Crystal	System	Theory	Remark	Result
InGaZnO4 in a low-density amorphous state at 4.75 g/cm³	Zn atom (bonded to 4 O at 1.88 to 2.18 Å), defect-free, quenched sample 8	LAK on r2SCAN geometries	such values missed their lab check; a learned potential made the glass	nuclear quadrupole coupling constant C_Q of ⁶⁷Zn 44.6 MHz
amorphous In-Ga-Zn-O (In:Ga:Zn = 5:1:6)	Zn atom (neighbours O at 1.87, 1.97 and 2.03 Å; H at 1.63 Å; nearest metal Zn at 2.60 Å; 1.63 Å from the defect) at an O vacancy holding one H (charge -1; as H on metal; the missing O was bonded to 2 In and 2 Zn; nearest metals Zn at 2.0 Å, Zn at 2.1 Å, In at 2.1 Å, In at 2.3 Å and In at 3.7 Å)	LAK on r2SCAN geometries	such values missed their lab check; a learned potential made the glass; metals trap two of the electrons, and in HSE06 such forms are almost never as stable as charge +1; includes a lasting rearrangement of the glass	nuclear quadrupole coupling constant C_Q of ⁶⁷Zn -19.6 MHz; EFG tensor asymmetry 0.67
amorphous In-Ga-Zn-O (In:Ga:Zn = 1:3:6)	Zn atom (bonded to 5 O; to 4 O without the defect; 2.62 Å from the defect) at an O vacancy holding two H (charge 0; as two H on metals; the missing O was bonded to 1 Ga and 3 Zn; nearest metals Zn at 2.0 Å, Zn at 2.1 Å, Ga at 2.6 Å, Zn at 2.8 Å and Zn at 3.3 Å)	HSE06 on r2SCAN geometries	such values missed their lab check; a learned potential made the glass	nuclear quadrupole coupling constant C_Q of ⁶⁷Zn -31.3 MHz
amorphous In-Ga-Zn oxide (In:Ga:Zn = 1:1:2)	Zn atom (bonded to 4 O; to 5 O without the defect; 3.99 Å from the defect) at an O vacancy holding one H (charge -1; as H on metal; the missing O was bonded to 2 In and 2 Zn; nearest metals Zn at 1.6 Å, In at 1.9 Å, Zn at 2.3 Å, In at 2.8 Å and Zn at 3.5 Å)	r²SCAN	such values missed their lab check; a learned potential made the glass; metals trap two of the electrons, and in HSE06 such forms are almost never as stable as charge +1; the sign means little, as η is near 1	nuclear quadrupole coupling constant C_Q of ⁶⁷Zn 11.1 MHz; EFG tensor asymmetry 0.96
amorphous InZnO_x (In/Zn = 1/2)	Zn atom (bonded to 4 O; 3.54 Å from the defect) at interstitial H (charge -1; as H on metal; nearest metals Zn at 1.6 Å, Zn at 1.8 Å, Zn at 2.3 Å, Zn at 3.1 Å and In at 3.3 Å)	LAK on r2SCAN geometries	such values missed their lab check; a learned potential made the glass; usually not the lowest form at this charge; includes a lasting rearrangement of the glass	nuclear quadrupole coupling constant C_Q of ⁶⁷Zn 24.6 MHz
amorphous InZnO_x (In/Zn = 1/3)	Zn atom (bonded to 4 O; 3.31 Å from the defect) at interstitial H (charge -1; as H on metal; nearest metals Zn at 1.7 Å, Zn at 1.7 Å, Zn at 2.9 Å, In at 2.9 Å and Zn at 3.1 Å)	r²SCAN	such values missed their lab check; a learned potential made the glass; usually not the lowest form at this charge	nuclear quadrupole coupling constant C_Q of ⁶⁷Zn 18.8 MHz; EFG tensor asymmetry 0.77
amorphous GaZnO_x (Ga/Zn = 1/5)	Zn atom (bonded to 5 O; to 4 O without the defect; 3.55 Å from the defect) at an O vacancy (charge +2; the missing O was bonded to 1 Ga and 3 Zn; nearest metals Zn at 2.3 Å, Zn at 2.4 Å, Ga at 2.7 Å, Zn at 2.7 Å and Zn at 3.2 Å)	r²SCAN	such values missed their lab check; a learned potential made the glass; the sign means little, as η is near 1	nuclear quadrupole coupling constant C_Q of ⁶⁷Zn 16.6 MHz; EFG tensor asymmetry 0.92